CaHMgP (R-3m) (-1% isotropic strain within the (0001) plane) was studied in r2SCAN meta-GGA, where its volume equals 18 Å³/atom.
Within AM05, SnGe (P21) is found to have a volume of 25 Å³/atom.
A two-dimensional (2D) nanosheet of S2Sb2Se was studied in PBEsol+D3(BJ), where its hole mass (harmonic mean over directions) equals 0.708 m_e.
AgF2H (R-3m) (-1% isotropic strain within the (0001) plane) was studied in rSCAN, where its electron effective mass equals 0.56 m_e.
Co7Ir2Y3 (R-3m) was studied in SevenNet-0 (machine-learned potential) (remark: without LO-TO splitting), where its highest zone-center phonon equals 234 cm-1.
Ag2CuSn (P3m1) was studied in LDA+SOC, where its density of states within about 0.2 eV of the Fermi level equals 0.352 states/eV per atom.
Cu2SnO4 (C2/m) was studied in r2SCAN meta-GGA, where its mean distance from the Cu site to its 4 nearest neighbours equals 1.939 Å.
LaRu2AsP (I4mm) was studied in PBEsol+DMFT, where its largest lasting moment of a d shell in the paramagnet equals 0.040 μB, its largest instantaneous moment of a d shell equals 1.453 μB and its mass enhancement of the quasiparticles equals 1.067.
Within PBE+U, EuGe4Hf3Mn4 (Pm) is found to have a largest spin moment on one atom of 6.670 μB.
Within DFT (PBEsol), PtNi3 (I4/mmm) (spins ferromagnetic) is found to have a volume of 12 Å³/atom.
Within r2SCAN meta-GGA, Al3Ca3O14Sn2Ta (P321) is found to have a volume of 13 Å³/atom.
hafnium(IV) telluride (P-3m1) was studied in PET-OMAD-S (machine-learned potential), where its lowest optical phonon at the zone centre (negative if imaginary) equals 93.71 cm⁻¹.
CuPd (P4/mmm) (in the AuCu lattice) was studied in DFT-LDA, where its density of states within about 0.2 eV of the Fermi level equals 0.699 states/eV per atom and its mean Fermi velocity equals 4.568 10⁵ m/s.
Ba2Pb4PdPt (Amm2) was studied in MACE-MPA-0 (machine-learned potential), where its shear modulus (Hill average) equals 13.85 GPa, its Young's modulus (Hill average) equals 36.80 GPa, its Poisson's ratio (Hill average) equals 0.328, its longitudinal speed of sound in a polycrystal equals 2.343 km/s, its transverse speed of sound in a polycrystal equals 1.185 km/s and its elastic Debye temperature equals 127.9 K.
Within SG4, HgSSnTe (I-4m2) is found to have a reflectance at 589 nm of 60.37 %, a refractive index at 589 nm of 3.749, an extinction coefficient at 589 nm of 3.910, a refractive index at 193 nm of 1.311 and an extinction coefficient at 193 nm of 1.801.
Within vdW-DF-cx+SOC, CoIn3Ni2 (P-3m1) is found to have a density of states within about 0.2 eV of the Fermi level of 0.733 states/eV per atom, a largest spin moment on one atom of 0.595 μB and a largest orbital moment on one atom, in size of 0.067 μB.
Mg2PtPd3 (Cmmm) (+2.25% biaxial strain in the (001) plane, other dimensions held) was studied in r²SCAN+SOC, where its density of states within about 0.2 eV of the Fermi level equals 0.429 states/eV per atom, its energy relative to the unstrained cell equals 13.36 meV/atom and its mean in-plane stress, positive in tension equals 5.844 GPa.
GeSiTi (Amm2) (-1.5% isotropic strain within the (010) plane) was studied in HSE06 hybrid DFT, where its volume equals 15 Å³/atom.
Within SevenNet-l3i5 (machine-learned potential), Ag4SbSn (P4mm) is found to have a formation energy of 0.0 eV/atom.
Within r2SCAN meta-GGA, Co4Ga (I4/m) (remark: doubtful) is found to have an orbital moment of the most magnetic element of 0.067 μB.
Hg3Se2SnTe2 (Cmm2) was studied in DFT (PBEsol), where its volume equals 30 Å³/atom.
Within DFT-LDA, SrSe (Pm-3m) (on the lattice of BaSe) is found to have an electron effective mass of 0.38 m_e.
AgCd2GaO4 (Ama2) was studied in r2SCAN meta-GGA, where its density equals 6.443 g/cm³, its mean distance to the nearest neighbour equals 1.993 Å, its lattice constant a equals 6.928 Å, its lattice constant b equals 6.834 Å and its lattice constant c equals 10.16 Å.
Within mBEEF, AuSb2Si4 (C2/m) is found to have a density of states within about 0.2 eV of the Fermi level of 0.298 states/eV per atom.